Computed values

HSE06 run on α-Al2O3 (R-3c), Zn-Mg pair (Zn_Al–Mg_Al), charge +1, spin 3/2, about C1 symmetry, nucleus: O with 3 Al at 1.88 to 2.05 Å, 6.18 Å from the atom with the most spin finished: ¹⁷O HFC principal value A_ii (lowest in magnitude) = 21.7 MHz, ¹⁷O HFC principal value A_ii (second largest in magnitude) = 21.8 MHz, principal component of A(¹⁷O) with the largest absolute value = -84.4 MHz, A_iso^core(¹⁷O) = 29.8 MHz
HSE06 run on HfO2 (Pca21), vacancy-C pair (V_O–C_O), charge +1, spin 1/2, on the O site with 4 Hf at a mean 2.18 Å and the O site with 4 Hf at a mean 2.18 Å, about C1 symmetry, nucleus: O with 3 Hf at 2.03 to 2.13 Å, 2.78 Å from the atom with the most spin (remark: this charge is never the stable one; the electron may be partly the host's own) finished: ¹⁷O HFC principal value A_ii (lowest in magnitude) = -6.25 MHz, ¹⁷O HFC principal value A_ii (second largest in magnitude) = -6.40 MHz, principal component of A(¹⁷O) with the largest absolute value = -25.9 MHz, A_iso^core(¹⁷O) = 5.20 MHz